1. In6P5As [No. 115]: GFN1-xTB (tight binding) K0 65 GPa
2. Zr2PtSi2 [No. 71]: r2SCAN+SOC heat of formation -1.10 eV per atom
3. Be2SnGeP4 [I-4]: r2SCAN meta-GGA calculated minimum direct band gap 1.453 eV
4. ZrSn3Se8 [No. 10]: r2SCAN+D3(BJ) ρ 5.696 g cm⁻³, mean NN distance 2.700 Å, lattice parameter a 6.646 Å, b-axis lattice constant 3.810 Å, length of lattice vector c 12.42 Å, angle between the a and c axes of the conventional cell 90.96 °
5. ZnO [No. 160], uniaxially strained by +4.5% along [0001]: HSE06 hybrid DFT calculated energy gap 2.31 eV [lab value: unstrained ZnO (phase not stated): band gap 3.35 eV (bulk, listed as optical band gap)]
6. Mg3BN3 [P63/mmc]: r2SCAN meta-GGA calculated energy gap 1.83 eV
7. reidite (ZrSiO4) [No. 88]: rigid-ion Morse (force field) lowest Γ-point phonon frequency excluding acoustic modes (imaginary reported as negative) 228.4 cm-1
8. Hf3VCN3 [No. 47], lattice parameters set to Hf3TiCN3 values: PBEsol+DMFT largest screened d-shell local moment in the paramagnetic phase 2.314 μB, largest instantaneous d-electron local moment 2.630 μB
9. YScSbAsO8 [No. 119]: HISS elastic stiffness coefficient c33 307.9 GPa, elastic stiffness coefficient c44 69.40 GPa, maximum zone-centre vibrational frequency of the computational cell 959.2 cm-1, formation energy referenced to the I-4m2 phases of YScAs2O8 and YScSb2O8 -12.63 meV atom⁻¹, Voigt-Reuss-Hill Poisson ratio ν_VRH 0.320, vL (polycrystal) 7.037 km/s
10. HfTiSe2Te2 [No. 10]: DFT-LDA atomic volume 24.0 Å³ per atom
11. Mg4RhNi [No. 97]: PBEsol+DMFT largest screened d-shell local moment in the paramagnetic phase 0.039 μB, largest instantaneous d-electron local moment 0.887 μB, quasiparticle mass enhancement factor m*/mb 1.100
12. BiBr3 [No. 12], biaxially strained by +1% in the (001) plane: r2SCAN+rVV10 (remark: without LO-TO splitting) highest-frequency Γ mode without LO–TO splitting 165 cm-1
13. TaRh [P4/mmm]: MACE-MPA-0 (machine-learned potential) arithmetic mean of the Voigt and Reuss shear moduli 71.32 GPa, Young's modulus E in the Hill approximation 194.0 GPa, elastic stiffness coefficient c11 370.8 GPa, elastic stiffness coefficient c12 151.1 GPa, elastic stiffness coefficient c13 163.4 GPa, elastic stiffness coefficient c33 384.2 GPa
14. NiCu3 [No. 123]: r2SCAN+rVV10 average DOS within approximately ±0.2 eV of the Fermi level 0.530 states/eV per atom, Fermi velocity averaged over the Fermi surface 5.312 10⁵ m/s, Drude ħω_p (rms average over x, y and z) 6.620 eV, basal-plane Drude plasma energy ħω_p 6.657 eV, Drude ħω_p (c-axis component) 6.545 eV, orientation-averaged ρλ product 7.025 10⁻¹⁶ Ω m²
15. Ba4O3 [No. 215]: HSE06 hybrid DFT lowest Γ-point phonon frequency excluding acoustic modes (imaginary reported as negative) 78.81 cm-1
16. TiNb2V2N5 [No. 156]: r2SCAN+SOC heat of formation -1.34 eV per atom
17. Ga4AlN5 [No. 160]: PET-MAD-S 1.6+D3(BJ) (machine-learned potential) (remark: without LO-TO splitting) highest-frequency Γ mode without LO–TO splitting 794 cm-1
18. Si3GeO8 [R-3]: MS2 heat of formation -2.24 eV per atom
19. LaAgPt2Tl2 [No. 66]: r2SCAN meta-GGA (remark: without LO-TO splitting) highest-frequency Γ mode without LO–TO splitting 186 cm-1
20. Hg2ZnSeTe2 [No. 44], at 1.5 GPa: PET-OMat-S (machine-learned potential) lowest Γ-point phonon frequency excluding acoustic modes (imaginary reported as negative) 17.01 cm-1
21. NbW [No. 129]: DFT-LDA calculated energy gap 0.00 eV
22. Pb3Ge5 [Amm2], +0.75% biaxial strain in the (010) plane: r2SCAN meta-GGA lowest Γ-point phonon frequency excluding acoustic modes (imaginary reported as negative) 25.32 cm-1
23. Heusler MnCo2Ge, at 2.5 GPa: HISS (remark: doubtful) atomic volume 13.3 Å³ per atom
24. Ag2HgO4 [No. 88]: r2SCAN meta-GGA heat of formation -0.17 eV per atom